A Hf_Zr center in trigonal PdZrMg [No. 157] (site fraction 1/9) was studied in r2SCAN+SOC, where its average DOS within approximately ±0.4 eV of the Fermi level equals 0.785 states/eV per atom.
The (112̄0) surface of rhombohedral Al₂In₂BAs₅ [No. 160] (thickness t = 6.0 Å) was studied in DFT (PBEsol), where its surface energy per unit area equals 0.45 J/m².